| Formula | Symmetry | Case | Theory | Remark | Result | experimental value |
|---|---|---|---|---|---|---|
| Mo2Al | Fmmm | - | N12 | - | cell volume per atom 15.1 Å^3/atom | - |
| Sc2ZrIn | P4/mmm | - | LAK | - | N(E) within ~0.4 eV of E_F 0.836 states/eV per atom | - |
| Cu2Rb2SeTe | P-6m2 | - | PET-MAD-S 1.6 (machine-learned potential) | - | lowest zone-center optical phonon frequency (negative if imaginary) 45.12 cm-1 | - |
| GaBP2 | P3m1 | under uniaxial strain of -1% in the [1-100] direction | r2SCAN meta-GGA | without LO-TO splitting | maximum zone-center phonon frequency (no LO-TO splitting) 715 cm-1 | - |
| Cu5Mn | Cmmm | - | DFT (PBEsol) | - | cell volume per atom 11.7 Å^3/atom | - |
| BiZnI | Cmcm | - | r2SCAN+D3(BJ) | - | cell volume per atom 35.8 Å^3/atom | - |
| A15 columbium | - | - | HISS | - | calculated VBM–CBM gap 0.00 eV | Nb (Im-3m): band gap = 0 eV (a metal, no gap) |
| AlAgCs2Cl6 | Fm-3m | - | r2SCAN meta-GGA | - | cell volume per atom 26.8 Å^3/atom | - |